DFT (r2SCAN) predicts that an orthorhombic O₅STi(001) slab in Pnma (O-terminated, with Ti beneath) has an O surface-atom displacement along the outward normal, referenced to the slab center of -0.16 Å. DFT (r2SCAN) gives a tetragonal BaGe₂Rh₂(101) slab in I4/mmm (terminated by a half-occupied layer of Ba, with Rh beneath) a Ba surface-atom displacement along the outward normal, referenced to the slab center of -0.14 Å. DFT (r2SCAN) gives a CHf₂Sn MAX phase(10-10) slab (terminated by Sn (out of Hf₂Sn), with 2 Hf (out of Hf₂Sn) and 2 C beneath) a Sn surface-atom displacement along the outward normal, referenced to the slab center of 0.06 Å. DFT (r2SCAN) gives a monoclinic Pd₂Se(310) slab in C2/c (PdSe-terminated, with Pd beneath) a Se surface-atom displacement along the outward normal, referenced to the slab center of -0.40 Å and a Pd surface-atom displacement along the outward normal, referenced to the slab center of -0.14 Å. r2SCAN+rVV10 predicts that a luzonite-type In₀.₂₅Ga₀.₇₅As(100) slab (terminated by a half-occupied layer of Ga, with 2 As beneath) has a Ga surface-atom displacement along the outward normal, referenced to the slab center of -1.17 Å. DFT (r2SCAN) gives a monoclinic Ca₃O₈V₂(001) slab in C2/m (Ca-terminated, with 3 O beneath) a Ca surface-atom displacement along the outward normal, referenced to the slab center of -0.29 Å. DFT (r2SCAN) gives the (010) surface of TbCuS2 in P21/c (ending in Tb over S) a Tb surface-atom displacement along the outward normal, referenced to the slab center of -0.52 Å. DFT (r2SCAN) gives an orthorhombic IrTm₃(100) slab in Pnma (terminated by 2 Tm, with Ir beneath) a Tm surface-atom displacement along the outward normal, referenced to the slab center of -0.32 Å. DFT (r2SCAN) predicts that a tetragonal AlPt₂Zn(102) slab in P4/mmm (AlPt2Zn-terminated, with AlPt2Zn beneath) has a Zn surface-atom displacement along the outward normal, referenced to the slab center of 0.12 Å and an Al surface-atom displacement along the outward normal, referenced to the slab center of 0.03 Å. DFT (r2SCAN) predicts that a monoclinic B₂Ba₂ClGdO₆(101) slab in P2₁/m (Cl-terminated, with 2 O beneath) has a Cl surface-atom displacement along the outward normal, referenced to the slab center of 0.23 Å. r2SCAN+rVV10 gives an orthorhombic ordered Sn₀.₅Ge₀.₅Se(110) slab in Pmc2₁ (Se-terminated, with Se and SnGe beneath) a Se surface-atom displacement along the outward normal, referenced to the slab center of 0.12 Å. DFT (r2SCAN) predicts that a monoclinic O₅Sc₅Si(110) slab in C2/m (terminated by a half-occupied layer of Sc, with O beneath) has a Sc surface-atom displacement along the outward normal, referenced to the slab center of -0.16 Å. DFT (r2SCAN) predicts that an orthorhombic Li₂Nd₂Si₃(001) slab in Cmcm (Li-terminated, with Si beneath) has a Li surface-atom displacement along the outward normal, referenced to the slab center of 0.24 Å. DFT (r2SCAN) predicts that the (001) surface of Cu2MgSiSe4 in I-42m (ending in half a plane of Cu over 2 Se) has a Cu surface-atom displacement along the outward normal, referenced to the slab center of -1.14 Å. DFT (r2SCAN) gives a tetragonal As₄Mo₅(100) slab in I4/m (As-terminated, with Mo beneath) an As surface-atom displacement along the outward normal, referenced to the slab center of 0.31 Å. DFT (r2SCAN) predicts that a hexagonal Ba₃MgO₉Ru₂(0001) slab in P6₃/mmc (terminated by a half-occupied layer of Mg, with 3 O beneath) has a Mg surface-atom displacement along the outward normal, referenced to the slab center of -0.46 Å. DFT (r2SCAN) predicts that a calcite-type BGaO₃(10-14) slab (O-terminated, with GaBO beneath) has an O surface-atom displacement along the outward normal, referenced to the slab center of 0.00 Å. DFT (r2SCAN) gives an orthorhombic In₂IrLa(010) slab in Cmcm (La-terminated, with 2 In beneath) a La surface-atom displacement along the outward normal, referenced to the slab center of -0.21 Å. DFT (r2SCAN) predicts that the (201) surface of Mg2CoH5 in P4/nmm (ending in 2 H (out of CoH4) over half a plane of Mg, CoH2 (out of CoH4) and Mg2H2) has a H surface-atom displacement along the outward normal, referenced to the slab center of 0.01 Å. r2SCAN+U predicts that a monoclinic CaCrF₅(001) slab in C2/c (terminated by a half-occupied layer of CaF, with F beneath) has a F surface-atom displacement along the outward normal, referenced to the slab center of -0.01 Å and a Ca surface-atom displacement along the outward normal, referenced to the slab center of -0.86 Å. DFT (r2SCAN) predicts that the (10-11) surface of Ta4Zn3 in P6/mmm (ending in half a plane of Zn over Ta) has a Zn surface-atom displacement along the outward normal, referenced to the slab center of -0.14 Å. DFT (r2SCAN) gives a trigonal OZr₆(0001) slab in P-31m (terminated by a half-occupied layer of O, with 3 Zr beneath) an O surface-atom displacement along the outward normal, referenced to the slab center of -0.37 Å. DFT (r2SCAN) gives a tetragonal CoDyIn₅(112) slab in P4/mmm (terminated by 2 In, with DyCoIn beneath) an In surface-atom displacement along the outward normal, referenced to the slab center of 0.15 Å. DFT (r2SCAN) predicts that a hexagonal Al₂FeZr₆(0001) slab in P-62m (terminated by a half-occupied layer of Zr₃Fe, with Zr₃Al₂ beneath) has a Zr surface-atom displacement along the outward normal, referenced to the slab center of -0.20 Å and a Fe surface-atom displacement along the outward normal, referenced to the slab center of -0.08 Å.